Computed values

compound, space group, system, method, remark, result
InGa2AlO6, R3, -1% biaxial strain in the (0001) plane, DFT-PBE, -, average volume per atom 10.3 Å³ per atom
SiCN₂H₅BrCl₂, Pmm2, -, rev-vdW-DF2, -, electron band mass 0.31 m_e
SnSiO₄, F-43m, -, PW91, -, computed Eg 2.65 eV
InSbSe₂, I4/mcm, -, MACE-MPA-0 (machine-learned potential), -, average volume per atom 29.5 Å³ per atom
Ta₂NbWMo₂, Cmm2, "under biaxial strain of +1% in the (100) plane, other dimensions fixed", DFT-PBEsol, -, DOS near EF (about ±0.2 eV) 0.684 states/eV per atom; strain energy per atom 5.663 meV atom⁻¹; average of the two in-plane principal stresses (tension taken as positive) 5.409 GPa
WMo₃N₄, C2/m, (100) in-plane biaxial strain of -2.4%, DFT-r2SCAN, doubtful: the cell may not be fully relaxed, shortest Mo nearest-neighbour distance 2.163 Å; first-shell Mo bond distance (max.) 2.170 Å
lead zirconate, P4mm, (001) in-plane biaxial strain of +0.75%, MACE-MPA-0 (machine-learned potential), -, strain energy per atom 0.872 meV atom⁻¹; average of the two in-plane principal stresses (tension taken as positive) 1.258 GPa
FePtNi₆, Cmcm, (010) in-plane biaxial strain of +1.5%, DFT-PBE, -, magnetization M 0.89 μ_B/atom